First-principles data

r²SCAN predicts that an H atom (neighbours Zn at 1.67 Å (which has 3 O), Zn at 1.68 Å (3 O); nearest O at 2.61 and 2.72 Å) at interstitial H (charge -1; as H on metal; nearest metals Zn at 1.7 Å, Zn at 1.7 Å, In at 2.6 Å, Ga at 3.3 Å and Zn at 3.3 Å) in amorphous InGaZnO4 (remark: such values missed their lab check, which had only other elements; a learned potential made the glass; usually not the lowest form at this charge) has a nuclear quadrupole coupling constant C_Q of ²H of 0.069 MHz and an EFG asymmetry parameter η of 0.23.
LAK on r2SCAN geometries gives an H atom (neighbours Ga at 1.69 Å (which has 4 O), Ga at 1.83 Å (4 O); nearest O at 2.31 and 2.35 Å) at interstitial H (charge -1; as H on metal; nearest metals Ga at 1.7 Å, Ga at 1.8 Å, Ga at 2.3 Å, Ga at 2.8 Å and In at 3.3 Å) in amorphous indium-gallium oxide (1:5 In:Ga) (remark: such values missed their lab check, which had only other elements; a learned potential made the glass; usually not the lowest form at this charge) a nuclear quadrupole coupling constant C_Q of ²H of -0.042 MHz and an EFG asymmetry parameter η of 0.87.
HSE06 on r2SCAN geometries gives an H atom (neighbours Ga at 1.74 Å (which has 4 O), Ga at 1.77 Å (4 O); nearest O at 2.49 and 2.52 Å) at an O vacancy holding one H (charge +1; as H on metal; the missing O was bonded to 3 Ga; nearest metals Ga at 1.8 Å, Ga at 1.9 Å, Ga at 2.4 Å, Ga at 3.3 Å and Ga at 3.6 Å) in amorphous Ga2O3 (remark: such values missed their lab check, which had only other elements; a learned potential made the glass) a nuclear quadrupole coupling constant C_Q of ²H of 0.080 MHz and an EFG asymmetry parameter η of 0.02.
HSE06 on r2SCAN geometries predicts that an H atom (neighbours Ga at 1.57 Å (which has 3 O); nearest O at 2.65 and 2.81 Å; H at 1.70 Å) at an O vacancy holding two H (charge +2; as one H on metal and a hydroxyl; the missing O was bonded to 1 In, 1 Ga and 1 Zn; nearest metals Ga at 2.1 Å, Zn at 2.5 Å, In at 2.7 Å, Zn at 3.3 Å and Ga at 3.5 Å) in amorphous In-Ga-Zn oxide (In:Ga:Zn = 1:3:6) (remark: such values missed their lab check, which had only other elements; a learned potential made the glass) has a nuclear quadrupole coupling constant C_Q of ²H of 0.070 MHz and an EFG asymmetry parameter η of 0.19.
LAK on r2SCAN geometries gives an H atom (neighbours Ga at 1.65 Å (which has 3 O), Zn at 1.82 Å (3 O), In at 2.22 Å (5 O); nearest O at 2.62 and 2.66 Å) at an O vacancy holding one H (charge -1; as H on metal; the missing O was bonded to 1 In, 1 Ga and 2 Zn; nearest metals Zn at 2.0 Å, Ga at 2.0 Å, In at 2.1 Å, Zn at 2.3 Å and Zn at 3.4 Å) in amorphous In-Ga-Zn-O (In:Ga:Zn = 1:1:2) (remark: such values missed their lab check, which had only other elements; a learned potential made the glass; it may ionize in a larger cell; metals trap two of the electrons, and in HSE06 such forms are almost never as stable as charge +1) a nuclear quadrupole coupling constant C_Q of ²H of 0.063 MHz and an EFG asymmetry parameter η of 0.63.
HSE06 on r2SCAN geometries gives an H atom (neighbours Ga at 1.68 Å (which has 3 O), Ga at 1.89 Å (4 O); nearest O at 2.67 and 2.71 Å) at an O vacancy holding one H (charge -1; as H on metal; the missing O was bonded to 1 In and 2 Ga; nearest metals Ga at 1.8 Å, Ga at 2.0 Å, Ga at 2.8 Å, In at 3.0 Å and Zn at 3.3 Å) in amorphous In-Ga-Zn-O (In:Ga:Zn = 1:3:2) (remark: such values missed their lab check, which had only other elements; a learned potential made the glass; metals trap two of the electrons, and in HSE06 such forms are almost never as stable as charge +1; includes a lasting rearrangement of the glass) a nuclear quadrupole coupling constant C_Q of ²H of 0.073 MHz and an EFG asymmetry parameter η of 0.18.
HSE06 on r2SCAN geometries gives an H atom (of a hydroxyl; nearest O at 0.983 and 1.83 Å; its O has In at 2.08 Å (which has 5 O), In at 2.21 Å (6 O)) at interstitial H (charge -1; as a hydroxyl; nearest metals In at 2.5 Å, In at 2.8 Å, In at 2.8 Å, Ga at 2.8 Å and Zn at 2.9 Å) in amorphous In-Ga-Zn-O (In:Ga:Zn = 10:1:1) (remark: such values missed their lab check, which had only other elements; a learned potential made the glass; it may ionize in a larger cell; metals trap two of the electrons, and in HSE06 such forms are almost never as stable as charge +1; includes a lasting rearrangement of the glass) a nuclear quadrupole coupling constant C_Q of ²H of 0.239 MHz and an EFG asymmetry parameter η of 0.07.
r²SCAN predicts that an H atom (neighbours Zn at 1.59 Å (which has 3 O), Zn at 1.78 Å (3 O); nearest O at 2.58 and 2.63 Å) at an O vacancy holding one H (charge -1; as H on metal; the missing O was bonded to 2 In and 1 Zn; nearest metals In at 1.6 Å, In at 1.8 Å, Zn at 2.3 Å, In at 3.2 Å and In at 3.3 Å) in amorphous In-Zn oxide (In:Zn = 1:1) (remark: such values missed their lab check, which had only other elements; a learned potential made the glass; the structure isn't a minimum in HSE06; it may ionize in a larger cell; metals trap two of the electrons, and in HSE06 such forms are almost never as stable as charge +1) has a nuclear quadrupole coupling constant C_Q of ²H of 0.053 MHz and an EFG asymmetry parameter η of 0.59.
LAK on r2SCAN geometries predicts that an H atom (neighbours Zn at 1.66 Å (which has 3 O), In at 1.96 Å (4 O); nearest O at 2.45 and 2.47 Å) at interstitial H (charge -1; as H on metal; nearest metals Zn at 1.7 Å, In at 2.0 Å, Zn at 2.7 Å, In at 2.8 Å and In at 3.2 Å) in amorphous indium-zinc oxide (2:1 In:Zn) (remark: such values missed their lab check, which had only other elements; a learned potential made the glass; usually not the lowest form at this charge) has a nuclear quadrupole coupling constant C_Q of ²H of 0.054 MHz and an EFG asymmetry parameter η of 0.45.
LAK on r2SCAN geometries predicts that an H atom (neighbours Zn at 1.67 Å (which has 3 O), Zn at 1.71 Å (3 O); nearest O at 2.78 and 2.84 Å) at an O vacancy holding one H (charge +1; as H on metal; the missing O was bonded to 1 In, 1 Ga and 2 Zn; nearest metals Zn at 2.0 Å, Zn at 2.0 Å, Ga at 2.2 Å, In at 2.9 Å and Zn at 3.1 Å) in amorphous In-Ga-Zn-O (In:Ga:Zn = 2:1:2) (remark: such values missed their lab check, which had only other elements; a learned potential made the glass; includes a lasting rearrangement of the glass; the sign means little, as η is near 1) has a nuclear quadrupole coupling constant C_Q of ²H of 0.044 MHz and an EFG asymmetry parameter η of 0.96.
r²SCAN gives an H atom (neighbours In at 1.86 Å (which has 5 O), In at 1.99 Å (5 O); nearest O at 2.59 and 2.77 Å) at interstitial H (charge -1; as H on metal; nearest metals In at 1.9 Å, In at 2.0 Å, Zn at 2.8 Å, In at 2.9 Å and Ga at 3.2 Å) in amorphous In-Ga-Zn-O (In:Ga:Zn = 1:4:1) (remark: such values missed their lab check, which had only other elements; a learned potential made the glass; usually not the lowest form at this charge) a nuclear quadrupole coupling constant C_Q of ²H of 0.048 MHz and an EFG asymmetry parameter η of 0.44.
LAK on r2SCAN geometries predicts that an H atom (neighbours Zn at 1.76 Å (which has 3 O), In at 1.91 Å (5 O), In at 2.01 Å (5 O); nearest O at 2.49 and 2.57 Å) at an O vacancy holding one H (charge -1; as H on metal; the missing O was bonded to 2 In and 1 Zn; nearest metals In at 1.6 Å, In at 2.1 Å, In at 2.2 Å, Zn at 2.6 Å and Zn at 3.1 Å) in amorphous In-Ga-Zn-O (In:Ga:Zn = 3:1:1) (remark: such values missed their lab check, which had only other elements; a learned potential made the glass; it may ionize in a larger cell; metals trap two of the electrons, and in HSE06 such forms are almost never as stable as charge +1) has a nuclear quadrupole coupling constant C_Q of ²H of -0.049 MHz and an EFG asymmetry parameter η of 0.14.
HSE06 on r2SCAN geometries gives an H atom (neighbours Ga at 1.55 Å (which has 3 O); nearest O at 2.70 and 2.71 Å) at an O vacancy holding one H (charge -1; as H on metal; the missing O was bonded to 3 In and 1 Ga; nearest metals Ga at 2.3 Å, In at 2.3 Å, In at 2.4 Å, In at 2.5 Å and Zn at 3.1 Å) in amorphous In-Ga-Zn-O (In:Ga:Zn = 1:2:1) (remark: such values missed their lab check, which had only other elements; a learned potential made the glass; it may ionize in a larger cell; metals trap two of the electrons, and in HSE06 such forms are almost never as stable as charge +1; includes a lasting rearrangement of the glass) a nuclear quadrupole coupling constant C_Q of ²H of 0.083 MHz and an EFG asymmetry parameter η of 0.06.
HSE06 on r2SCAN geometries gives an H atom (of a hydroxyl; nearest O at 0.977 and 1.86 Å; its O has Zn at 1.89 Å (which has 4 O), Zn at 1.93 Å (4 O)) at interstitial H (charge +1; as a hydroxyl; nearest metals Zn at 2.4 Å, Zn at 2.5 Å, Zn at 2.6 Å, In at 2.8 Å and In at 3.6 Å) in amorphous In-Ga-Zn-O (In:Ga:Zn = 4:2:3) (remark: such values missed their lab check, which had only other elements; a learned potential made the glass; includes a lasting rearrangement of the glass) a nuclear quadrupole coupling constant C_Q of ²H of 0.254 MHz and an EFG asymmetry parameter η of 0.08.
r²SCAN gives an H atom (of a hydroxyl; nearest O at 0.983 and 1.80 Å; its O has Ga at 1.95 Å (which has 5 O), In at 2.37 Å (4 O), In at 2.39 Å (6 O)) at interstitial H (charge -1; as a hydroxyl; nearest metals Ga at 2.5 Å, In at 2.7 Å, Ga at 2.8 Å, In at 3.1 Å and Ga at 3.3 Å) in amorphous indium-gallium oxide (1:1 In:Ga) (remark: such values missed their lab check, which had only other elements; a learned potential made the glass; it may ionize in a larger cell; metals trap two of the electrons, and in HSE06 such forms are almost never as stable as charge +1; includes a lasting rearrangement of the glass) a nuclear quadrupole coupling constant C_Q of ²H of 0.240 MHz and an EFG asymmetry parameter η of 0.03.
HSE06 on r2SCAN geometries gives an H atom (neighbours Zn at 1.78 Å (which has 4 O), In at 1.96 Å (5 O), In at 2.10 Å (5 O); nearest O at 2.61 and 2.68 Å) at an O vacancy holding one H (charge +1; as H on metal; the missing O was bonded to 2 In, 1 Ga and 1 Zn; nearest metals Zn at 1.8 Å, In at 2.0 Å, In at 2.1 Å, Ga at 2.8 Å and Ga at 3.5 Å) in amorphous In-Ga-Zn-O (In:Ga:Zn = 3:1:2) (remark: such values missed their lab check, which had only other elements; a learned potential made the glass; the sign means little, as η is near 1) a nuclear quadrupole coupling constant C_Q of ²H of 0.041 MHz and an EFG asymmetry parameter η of 1.
HSE06 on r2SCAN geometries predicts that an H atom (of a hydroxyl; nearest O at 1.004 and 1.69 Å; its O has Ga at 1.87 Å (which has 4 O), Ga at 1.92 Å (5 O)) at an O vacancy holding two H (charge +2; as one H on metal and a hydroxyl; the missing O was bonded to 2 Ga and 1 Zn; nearest metals Ga at 1.8 Å, Ga at 1.9 Å, Zn at 2.1 Å, Ga at 2.5 Å and Ga at 3.7 Å) in amorphous In-Ga-Zn-O (In:Ga:Zn = 2:1:1) (remark: such values missed their lab check, which had only other elements; a learned potential made the glass) has a nuclear quadrupole coupling constant C_Q of ²H of 0.187 MHz and an EFG asymmetry parameter η of 0.09.
HSE06 on r2SCAN geometries predicts that an H atom (neighbours Zn at 1.81 Å (which has 4 O), In at 1.89 Å (4 O); nearest O at 2.38 and 2.52 Å) at interstitial H (charge -1; as H on metal; nearest metals Zn at 1.8 Å, In at 1.9 Å, Ga at 2.9 Å, Zn at 3.1 Å and In at 3.1 Å) in amorphous In-Ga-Zn-O (In:Ga:Zn = 3:2:1) (remark: such values missed their lab check, which had only other elements; a learned potential made the glass; usually not the lowest form at this charge) has a nuclear quadrupole coupling constant C_Q of ²H of 0.065 MHz and an EFG asymmetry parameter η of 0.01.
LAK on r2SCAN geometries gives an H atom (of a hydroxyl; nearest O at 0.991 and 1.85 Å; its O has Ga at 1.88 Å (which has 4 O), Ga at 1.96 Å (4 O)) at interstitial H (charge +1; as a hydroxyl; nearest metals Ga at 2.4 Å, Ga at 2.4 Å, In at 2.9 Å, In at 3.1 Å and Ga at 3.1 Å) in amorphous In-Ga-Zn oxide (In:Ga:Zn = 2:2:1) (remark: such values missed their lab check, which had only other elements; a learned potential made the glass) a nuclear quadrupole coupling constant C_Q of ²H of 0.216 MHz and an EFG asymmetry parameter η of 0.10.
HSE06 on r2SCAN geometries predicts that an H atom (neighbours In at 1.83 Å (which has 5 O), In at 1.86 Å (4 O); nearest O at 2.43 and 2.75 Å; H at 2.09 Å) at an O vacancy holding two H (charge 0; as two H on metals; the missing O was bonded to 4 In; nearest metals In at 1.8 Å, In at 2.4 Å, In at 2.5 Å, In at 3.1 Å and In at 3.7 Å) in amorphous In2O3 (remark: such values missed their lab check, which had only other elements; a learned potential made the glass) has a nuclear quadrupole coupling constant C_Q of ²H of 0.070 MHz and an EFG asymmetry parameter η of 0.28.
HSE06 on r2SCAN geometries predicts that an H atom (neighbours In at 1.88 Å (which has 5 O); nearest O at 2.68 and 2.91 Å) at an O vacancy holding two H (charge 0; as two H on metals; the missing O was bonded to 3 In and 1 Zn; nearest metals In at 1.9 Å, In at 2.5 Å, In at 2.5 Å, Zn at 2.6 Å and In at 3.6 Å) in amorphous In-Ga-Zn-O (In:Ga:Zn = 5:1:3) (remark: such values missed their lab check, which had only other elements; a learned potential made the glass) has a nuclear quadrupole coupling constant C_Q of ²H of 0.035 MHz and an EFG asymmetry parameter η of 0.09.
r²SCAN predicts that an H atom (neighbours Zn at 1.69 Å (which has 3 O), Ga at 1.73 Å (4 O); nearest O at 2.51 and 2.53 Å) at an O vacancy holding two H (charge 0; as two H on metals; the missing O was bonded to 2 Ga and 1 Zn; nearest metals Ga at 1.8 Å, Zn at 1.9 Å, Ga at 2.2 Å, Zn at 3.2 Å and Ga at 3.2 Å) in amorphous gallium-zinc oxide (1:1 Ga:Zn) (remark: such values missed their lab check, which had only other elements; a learned potential made the glass) has a nuclear quadrupole coupling constant C_Q of ²H of 0.081 MHz and an EFG asymmetry parameter η of 0.04.
r²SCAN gives an H atom (of a hydroxyl; nearest O at 0.972 and 2.16 Å; its O has Zn at 2.00 Å (which has 4 O), Zn at 2.11 Å (4 O), Zn at 2.14 Å (4 O)) at interstitial H (charge +1; as a hydroxyl; nearest metals Zn at 2.4 Å, Zn at 2.5 Å, Zn at 2.5 Å, Zn at 2.6 Å and Zn at 2.6 Å) in amorphous gallium-zinc oxide (1:5 Ga:Zn) (remark: such values missed their lab check, which had only other elements; a learned potential made the glass) a nuclear quadrupole coupling constant C_Q of ²H of 0.280 MHz and an EFG asymmetry parameter η of 0.02.
HSE06 on r2SCAN geometries predicts that an H atom (neighbours Ga at 1.68 Å (which has 4 O), In at 1.74 Å (5 O); nearest O at 2.27 and 2.39 Å) at interstitial H (charge -1; as H on metal; nearest metals Ga at 1.7 Å, In at 1.7 Å, Ga at 2.6 Å, In at 2.9 Å and In at 3.4 Å) in amorphous indium-gallium oxide (3:1 In:Ga) (remark: such values missed their lab check, which had only other elements; a learned potential made the glass; usually not the lowest form at this charge; includes a lasting rearrangement of the glass) has a nuclear quadrupole coupling constant C_Q of ²H of 0.114 MHz and an EFG asymmetry parameter η of 0.05.